| formula | case | functional | remark | result |
|---|---|---|---|---|
| perovskite BaTiO3 with 1 K for Ba and 1 Ta for Ti in 8 formula units | one quasi-random cell, stress-free, space group Cm, pseudocubic axes a ≤ b ≤ c | LDA | the same calculation in r2SCAN+rVV10 missed its lab check; the cell is polar, so this may be a frozen ferroelectric's response | frequency of the soft mode polarized along a 160 cm⁻¹; soft-mode frequency along the b axis 160 cm⁻¹; ω$_{soft}$ (E ∥ c) 151 cm⁻¹; fractional soft-mode contribution to ε$_{ion}$ along a 0.26; soft-mode dielectric strength normalised to the sum over all polar phonons (E ∥ b) 0.26; ratio of the soft-mode dielectric strength to the ionic permittivity along c 0.12 |
| perovskite BaZrO$_{3}$ supercell of 8 formula units with 2 Zr replaced by Ta and 1 Ba removed | zero-stress geometry in R-3m, lowest-energy atomic arrangement found, axes chosen so that a$_{pc}$ ≤ b$_{pc}$ ≤ c$_{pc}$ | LDA | the same calculation in r2SCAN+rVV10 missed its lab check | frequency of the soft mode polarized along a 99 cm⁻¹; soft-mode frequency along the b axis 99 cm⁻¹; ω$_{soft}$ (E ∥ c) 99 cm⁻¹; fractional soft-mode contribution to ε$_{ion}$ along a 0.16; soft-mode dielectric strength normalised to the sum over all polar phonons (E ∥ b) 0.16; ratio of the soft-mode dielectric strength to the ionic permittivity along c 0.16 |
| 16-formula-unit rock-salt MgO cell with 2 Sc on the Mg sublattice and 1 empty Mg site | lowest arrangement found, stress-free, space group Fmm2, pseudocubic axes a ≤ b ≤ c | LDA | the same calculation in r2SCAN+rVV10 missed its lab check | frequency of the soft mode polarized along a 407 cm⁻¹; soft-mode frequency along the b axis 407 cm⁻¹; ω$_{soft}$ (E ∥ c) 307 cm⁻¹; fractional soft-mode contribution to ε$_{ion}$ along a 0.14; soft-mode dielectric strength normalised to the sum over all polar phonons (E ∥ b) 0.14; ratio of the soft-mode dielectric strength to the ionic permittivity along c 0.12 |
| periodic anatase TiO$_{2}$/SnO$_{2}$ (100) heterostructure | 2 and 2 cation planes in turn, stress-free, space group Pmna, the ideal anatase cell's axes | PBEsol | the same calculation in r2SCAN+rVV10 missed its lab check | frequency of the soft mode polarized along a 245 cm⁻¹; soft-mode frequency along the b axis 80 cm⁻¹; ω$_{soft}$ (E ∥ c) 281 cm⁻¹; fractional soft-mode contribution to ε$_{ion}$ along a 0.45; soft-mode dielectric strength normalised to the sum over all polar phonons (E ∥ b) 0.36; ratio of the soft-mode dielectric strength to the ionic permittivity along c 0.50 |
| Ca-alloyed rock-salt MgO containing 4 Ca in place of Mg per 16 formula units | one special quasirandom structure, stress-free, space group P1, pseudo-cubic axes ordered a ≤ b ≤ c | LDA | the same calculation in r2SCAN+rVV10 missed its lab check | frequency of the soft mode polarized along a 310 cm⁻¹ |
| Ruddlesden-Popper Sr$_{5}$Ti$_{4}$O$_{13}$ supercell of 2 formula units with 2 Al for Ti and 1 O vacancy | lowest-energy ordering found, relaxed to zero stress, SG C2, in-plane axes of the ideal Ruddlesden-Popper cell labeled a ≤ b | r2SCAN+rVV10 | this method missed its lab check; the cell is polar, so this may be a frozen ferroelectric's response | frequency of the soft mode polarized along a 103 cm⁻¹; soft-mode frequency along the b axis 103 cm⁻¹; ω$_{soft}$ (E ∥ c) 178 cm⁻¹; fractional soft-mode contribution to ε$_{ion}$ along a 0.17; soft-mode dielectric strength normalised to the sum over all polar phonons (E ∥ b) 0.15; ratio of the soft-mode dielectric strength to the ionic permittivity along c 0.27 |
| a (001) superlattice of rock-salt MgO and ZnO | 1 and 1 cation planes in turn, stress-free, space group P4/mmm, pseudocubic axes a ≤ b | r2SCAN+rVV10 | this method missed its lab check | frequency of the soft mode polarized along a 191 cm⁻¹; soft-mode frequency along the b axis 191 cm⁻¹; ω$_{soft}$ (E ∥ c) 269 cm⁻¹; fractional soft-mode contribution to ε$_{ion}$ along a 0.19; soft-mode dielectric strength normalised to the sum over all polar phonons (E ∥ b) 0.19; ratio of the soft-mode dielectric strength to the ionic permittivity along c 0.52 |